{"compound": "Li5ZnGeAs", "space_group": "P-6m2", "system": "no spin", "method": "r2SCAN meta-GGA", "mass per unit volume [g/cc]": 3.22, "cohesive energy (E_coh) [eV atom⁻¹]": 2.62, "DOS at E_F [per eV per atom]": 0.05}
{"compound": "Mo4CrB14", "space_group": "R-3m", "system": "no spin", "method": "DFT (PBE)", "mass per unit volume [g/cc]": 6.15, "cohesive energy (E_coh) [eV atom⁻¹]": 6.45, "DOS at E_F [per eV per atom]": 0.34}
{"compound": "Ba3InS4Cl", "space_group": "I4/mcm", "method": "r2SCAN+rVV10", "mass per unit volume [g/cc]": 4.57, "energy above the convex hull of competing phases [meV atom⁻¹]": -22, "cohesive energy (E_coh) [eV atom⁻¹]": 4.69}
{"compound": "BaSiH2", "space_group": "Pnma", "method": "r2SCAN+rVV10", "mass per unit volume [g/cc]": 3.87, "energy above the convex hull of competing phases [meV atom⁻¹]": 22, "cohesive energy (E_coh) [eV atom⁻¹]": 3.40}
{"compound": "K2LiOsO6", "space_group": "Imm2", "method": "r2SCAN meta-GGA", "mass per unit volume [g/cc]": 4.70, "energy above the convex hull of competing phases [meV atom⁻¹]": 86, "cohesive energy (E_coh) [eV atom⁻¹]": 4.28}
{"compound": "EuIrGaSn", "space_group": "Amm2", "method": "DFT-LDA", "mass per unit volume [g/cc]": 10.97, "DOS at E_F [per eV per atom]": 1.01}
{"compound": "LiFeScSe3", "space_group": "P6_322", "method": "r2SCAN+rVV10", "mass per unit volume [g/cc]": 4.94, "energy above the convex hull of competing phases [meV atom⁻¹]": 62, "cohesive energy (E_coh) [eV atom⁻¹]": 4.43}
{"compound": "Ce3Y4O12", "space_group": "R3", "method": "r2SCAN meta-GGA", "mass per unit volume [g/cc]": 5.87, "energy above the convex hull of competing phases [meV atom⁻¹]": 24, "cohesive energy (E_coh) [eV atom⁻¹]": 7.06}
{"compound": "NiMn12Cl26", "space_group": "P-3", "method": "r2SCAN+U+rVV10", "mass per unit volume [g/cc]": 3.15, "energy above the convex hull of competing phases [meV atom⁻¹]": 14}
{"compound": "KTcF4", "space_group": "P21/c", "method": "r2SCAN+rVV10", "mass per unit volume [g/cc]": 3.67, "energy above the convex hull of competing phases [meV atom⁻¹]": 124, "cohesive energy (E_coh) [eV atom⁻¹]": 4.40}
{"compound": "tricobalt boride", "space_group": "Pnma", "experiment": "density = 8.131 g/cm³ (X-ray)", "method": "DFT (PBE)", "mass per unit volume [g/cc]": 8.31, "energy above the convex hull of competing phases [meV atom⁻¹]": 16, "cohesive energy (E_coh) [eV atom⁻¹]": 5.51, "DOS at E_F [per eV per atom]": 0.92}
{"compound": "IrAsTe", "space_group": "P213", "experiment": "IrAsTe (pyrite type, Pa-3): density = 11.19 g/cm³ (298 K, X-ray density)", "method": "r2SCAN meta-GGA", "mass per unit volume [g/cc]": 10.98, "energy above the convex hull of competing phases [meV atom⁻¹]": -52, "cohesive energy (E_coh) [eV atom⁻¹]": 4.59}
{"compound": "RbGaSnTe4", "space_group": "Ama2", "method": "r2SCAN+rVV10", "mass per unit volume [g/cc]": 4.80, "energy above the convex hull of competing phases [meV atom⁻¹]": 9, "cohesive energy (E_coh) [eV atom⁻¹]": 3.04}
{"compound": "KWF7", "space_group": "Cmcm", "method": "r2SCAN meta-GGA", "mass per unit volume [g/cc]": 2.95, "cohesive energy (E_coh) [eV atom⁻¹]": 4.63}
{"compound": "W2NiB3", "space_group": "Cmcm", "method": "r2SCAN meta-GGA", "mass per unit volume [g/cc]": 13.17, "energy above the convex hull of competing phases [meV atom⁻¹]": 121, "cohesive energy (E_coh) [eV atom⁻¹]": 6.81, "DOS at E_F [per eV per atom]": 0.33}
{"compound": "Te2S7", "space_group": "C2", "method": "r2SCAN+rVV10", "mass per unit volume [g/cc]": 3.22, "energy above the convex hull of competing phases [meV atom⁻¹]": 59, "cohesive energy (E_coh) [eV atom⁻¹]": 2.89}